Q: What does ωB97X-D3(BJ) give for gaseous SH(OMe)⁺ (doublet, cation of: hydrido(methoxo)sulfur)?
A: The S–H interatomic distance (central atom to ligand) is 1.354 Å, the S–O interatomic distance is 1.556 Å and the H–S–O angle is 96 degrees.

Q: What does r2SCAN give for phosphorus segregated at the Mo(110)∥Si-terminated 3C-SiC(111) coincidence interface (substituting for Mo 1.3 Å from the interface plane, one solute atom per 0.84 nm², matched at 6:5 surface cells, rotated by 19.5°, SiC strained by 2.3% and 0.2%) (remark: not checked against measurements; an idealized interface, with no sites tried inside the SiC; the solute relaxes over 1 Å off that site)?
A: The ΔE_seg (bulk Mo substitutional reference, negative = exothermic segregation) is -0.79 eV.

Task: estimate the harmonic transition-state theory on optB88-vdW//rev-vdW-DF2 result for the Langmuir–Hinshelwood step H2* + Cl* → HCl* + H* on Ni/Si-terminated NiSi(111) (remark: the same calculation in rev-vdW-DF2 missed its lab check on barriers).
Answer: log10 of the forward rate constant in s⁻¹ at 200 °C, per site at unit coverages -4.3, log10 of the forward rate constant in s⁻¹ at 300 °C, per site at unit coverages -2.0, log10 of the forward rate constant in s⁻¹ at 400 °C, per site at unit coverages -0.5 and log10 of the reverse rate constant in s⁻¹ at 300 °C, per site at unit coverages 7.5

Q: What does HSEsol give for the point defect Mg_Sn in cassiterite (stannic oxide) (in its lowest form at each charge) (remark: the supercell may bias an open shell's anisotropy; not checked against measurements)?
A: The change in formation energy per unit tensile biaxial strain in the (001) plane for charge state -1 with the Fermi level at the valence band maximum is -54 meV/% and the rate of change of formation energy with axial tensile strain, stress applied along [100] only, charge -1, electron chemical potential at the valence band maximum is -11 meV/%.

Task: estimate the LAK + Landauer transport result for the Σ3 (110) twist grain boundary in bcc Ta (remark: the same calculation in r2SCAN missed its lab check).
Answer: resistance-area product 0.537 fΩ m², mean electron reflectance 46.6 % and Landauer conductance divided by cross-sectional area 0.8683 ×10¹⁵ S/m²

Task: estimate the HSE06 on r2SCAN geometries result for an In atom (neighbours O at 2.08, 2.15, 2.16 and 2.18 Å; nearest metal In at 2.99 Å; 2.9 Å from the defect) with the most spin in its sphere at an O vacancy holding one H (charge 0; as H on metal; the missing O was bonded to 4 In; nearest metals In at 1.9 Å, In at 2.3 Å, Zn at 2.6 Å, In at 2.8 Å and In at 2.9 Å) in amorphous In-Ga-Zn oxide (In:Ga:Zn = 10:1:1) (remark: not checked against measurements; a learned potential made the glass; it may ionize in a larger cell; this method's Ga and In couplings were 30 to 70% too small in two measured radicals; the isotropic part lacks core polarization; this form is never the stable one in HSE06).
Answer: isotropic hyperfine constant A_iso of ¹¹⁵In 2946 MHz, smallest-magnitude principal value of the ¹¹⁵In hyperfine tensor 2858 MHz, A_mid(¹¹⁵In) (hyperfine principal value of intermediate magnitude) 2862 MHz and ¹¹⁵In A-tensor principal value (largest by absolute value) 3117 MHz

Task: estimate the r2SCAN-D4//ωB97X-D3(BJ) result for the gas-phase dissociative electron attachment e⁻ + In(iPr)2 → In(iPr) + iPr⁻ (remark: not checked against measurements).
Answer: thermochemical reaction threshold ΔE(0 K) 1.15 eV

Task: estimate the r2SCAN+rVV10 result for SiI4 adsorbed on the clean Cu(111) surface (coverage 1.14 per nm², reacted: split into SiI (on Cu) and 3 × I (on Cu), 3 I-Si bonds opened).
Answer: Bader net charge of the original adsorbate -0.68 e and adsorbate-induced work-function shift, Δφ -0.22 eV

Q: What does CCSD(T)//ωB97X-D3(BJ) give for the F⁻ + CFClCF⁺ ion-pair channel of gas-phase C2F3Cl under electron impact (parent molecule: chlorotrifluoroethylene) (remark: not checked against measurements; a ground state's spin is unsure)?
A: The thermochemical reaction threshold ΔE(0 K) is 11.89 eV.

Q: What does ωB97M-V/C-PCM//B3LYP-D4 give for H3PO4-mediated Si–N bond hydrolysis in Si(NH2)3–N(CH3)2 (SiCN cluster model) in water (3 further explicit waters, etchant at 1 mol/L, associative path) (remark: this method missed its lab check)?
A: The free energy of the product complex with respect to the isolated reactants at 25 °C is -131.8 kJ mol⁻¹.

Q: What does B3LYP-D4/C-PCM give for the first transition state in the aqueous oxidation of the Si-Si bond of SiH2(SiH3)-SiH3 (a cluster model of silicon) by ClO⁻ (3 further explicit waters, etchant at 1 mol/L, multistep oxidation; at this point: Si-O forms)?
A: The Si–Si distance to the leaving group is 2.339 Å, the imaginary frequency (absolute value) is 63 cm-1, the d(Si–O) of the forming bond is 2.424 Å and the angle between the incoming and leaving groups at the reaction center is 87 degrees.

Task: estimate the r2SCAN-D4//ωB97X-D3(BJ) result for the gas-phase reaction Pt(CH2CHCH2)2 + N2H4 → Pt(CH2CHCH2)(NH2NH) + CH3CHCH2 (remark: the same calculation in ωB97M-V missed its lab check on transition metals' reaction enthalpies).
Answer: 298 K reaction enthalpy 29.8 kJ mol⁻¹